DFT results

- trigonal RbAg3CdC6N6 (P312), neutral Cd-on-Ag antisite (Cd(Ag)), supercell size: 34 atoms: r²SCAN average outward breathing displacement of the defect's nearest neighbours -0.078 Å, largest displacement magnitude among host-lattice atoms 0.429 Å
- tetragonal NiAu2In (P4/mmm), neutral Ni-on-In antisite (Ni(In)), supercell size: 32 atoms: r²SCAN average outward breathing displacement of the defect's nearest neighbours -0.072 Å, largest displacement magnitude among host-lattice atoms 0.125 Å
- monoclinic H4FeO2Br2 (C2/m), neutral missing O atom (V(O)), supercell size: 36 atoms: r²SCAN average outward breathing displacement of the defect's nearest neighbours -0.724 Å, largest displacement magnitude among host-lattice atoms 0.787 Å
- orthorhombic Hf6MnZn5 (Immm), neutral missing Zn atom (V(Zn)) (next to 8 Hf, 2 Mn and 4 Zn), supercell size: 24 atoms: GGA-PBEsol average outward breathing displacement of the defect's nearest neighbours -0.040 Å, largest displacement magnitude among host-lattice atoms 0.120 Å
- TaNb2P3 (Cm), neutral Nb vacancy (site 4 of 4), 48-atom cell: r²SCAN average outward breathing displacement of the defect's nearest neighbours -0.028 Å, largest displacement magnitude among host-lattice atoms 0.075 Å
- monoclinic MnCoP6 (C2/m), neutral P-on-Co antisite (P(Co)), supercell size: 32 atoms: r²SCAN average outward breathing displacement of the defect's nearest neighbours 0.160 Å, largest displacement magnitude among host-lattice atoms 0.172 Å
- RhPtAl2 (Cmmm), neutral Pt vacancy, 32-atom cell: r²SCAN average outward breathing displacement of the defect's nearest neighbours -0.056 Å, largest displacement magnitude among host-lattice atoms 0.096 Å
- tetragonal ScAl2Si (I-4m2), neutral missing Al atom (V(Al)) (site 2 of 2), supercell size: 36 atoms: r²SCAN average outward breathing displacement of the defect's nearest neighbours -0.105 Å, largest displacement magnitude among host-lattice atoms 0.470 Å
- orthorhombic TaMoIr2Co4 (Amm2), neutral missing Ta atom (V(Ta)), supercell size: 32 atoms: r²SCAN average outward breathing displacement of the defect's nearest neighbours -0.066 Å, largest displacement magnitude among host-lattice atoms 0.125 Å
- Cd3ZnO4 (Cmmm), neutral O vacancy (next to 5 Cd and 1 Zn), 32-atom cell: r²SCAN average outward breathing displacement of the defect's nearest neighbours -0.038 Å, largest displacement magnitude among host-lattice atoms 0.193 Å
- triclinic NaYP2S6 (P-1), neutral missing S atom (V(S)) (site 1 of 6), supercell size: 40 atoms: r²SCAN average outward breathing displacement of the defect's nearest neighbours -0.254 Å, largest displacement magnitude among host-lattice atoms 0.277 Å
- PdNi2Ge2Si (P4mm), neutral Ge vacancy (next to 4 Ni, 4 Pd and 1 Si), 24-atom cell: r²SCAN average outward breathing displacement of the defect's nearest neighbours -0.466 Å, largest displacement magnitude among host-lattice atoms 2.813 Å
- SnGe12Si3 (P3m1), neutral Si vacancy (site 3 of 3), 64-atom cell: r²SCAN average outward breathing displacement of the defect's nearest neighbours -0.534 Å, largest displacement magnitude among host-lattice atoms 1.937 Å
- tetragonal MgY2Sc (P4mm), neutral missing Y atom (V(Y)) (next to 4 Sc and 8 Y), supercell size: 32 atoms: r²SCAN average outward breathing displacement of the defect's nearest neighbours 0.021 Å, largest displacement magnitude among host-lattice atoms 0.063 Å
- WMoSTe3 (Pm), neutral Mo vacancy (8-fold site), 24-atom cell: r2SCAN+rVV10 average outward breathing displacement of the defect's nearest neighbours 0.046 Å, largest displacement magnitude among host-lattice atoms 0.535 Å
- tetragonal CaZn2Al2 (I4/mmm), neutral missing Ca atom (V(Ca)), supercell size: 25 atoms: r²SCAN average outward breathing displacement of the defect's nearest neighbours -0.015 Å, largest displacement magnitude among host-lattice atoms 0.038 Å
- monoclinic ordered Hf0.25Ti0.75O2 (Cm), neutral missing Ti atom (V(Ti)) (site 1 of 3), supercell size: 36 atoms: r²SCAN average outward breathing displacement of the defect's nearest neighbours 0.085 Å, largest displacement magnitude among host-lattice atoms 0.458 Å
- rhombohedral Sn3Ge3Si8 (R3m), neutral missing Sn atom (V(Sn)) (site 1 of 3), supercell size: 42 atoms: r²SCAN (remark: doubtful: a label or description may not fit the structure that was computed) average outward breathing displacement of the defect's nearest neighbours -0.767 Å
- monoclinic Ba3In4Ge2 (C2/m), neutral missing In atom (V(In)) (next to 1 Ge and 2 In), supercell size: 27 atoms: GGA-PBEsol average outward breathing displacement of the defect's nearest neighbours -0.034 Å, largest displacement magnitude among host-lattice atoms 0.319 Å
- orthorhombic Ta3W3Mo2 (Amm2), neutral Mo-on-Ta antisite (Mo(Ta)) (next to 2 Mo, 2 Ta and 4 W), supercell size: 32 atoms: r²SCAN average outward breathing displacement of the defect's nearest neighbours -0.023 Å, largest displacement magnitude among host-lattice atoms 0.035 Å
- tetragonal Sc3Pd12Sn (P4/mmm), neutral missing Pd atom (V(Pd)) (site 5 of 5), supercell size: 32 atoms: r²SCAN average outward breathing displacement of the defect's nearest neighbours -0.036 Å, largest displacement magnitude among host-lattice atoms 0.122 Å
- trigonal Cd5HgS3Se3 (P3m1), neutral missing S atom (V(S)) (site 3 of 3), supercell size: 36 atoms: r²SCAN average outward breathing displacement of the defect's nearest neighbours -0.357 Å, largest displacement magnitude among host-lattice atoms 0.837 Å
- triclinic HSbS2 (P-1), neutral missing Sb atom (V(Sb)), supercell size: 32 atoms: r2SCAN+D3(BJ) (remark: doubtful: the result may have an error that comes from the set-up or the analysis) average outward breathing displacement of the defect's nearest neighbours 0.934 Å
- tetragonal V5B2C (I4/mcm), neutral C-on-B antisite (C(B)), supercell size: 32 atoms: r²SCAN average outward breathing displacement of the defect's nearest neighbours -0.021 Å, largest displacement magnitude among host-lattice atoms 0.021 Å